First-principles data

Ir₂Ru₃Nb₃ (space group Pmmm, no. 47) by r2SCAN -> mean Bader atomic volume of niobium 12.5 Å3, mean Bader atomic volume of ruthenium 15.7 Å3, mean Bader atomic volume of iridium 19.0 Å3
In₃AuSr₂ (space group Fmmm, no. 69) by r2SCAN -> σ_abs/V for a small spherical nanoparticle in water at λ = 400–700 nm 28 μm²/μm³, σ_abs/V for a small spherical nanoparticle in water at λ = 700–1350 nm 4.8 μm²/μm³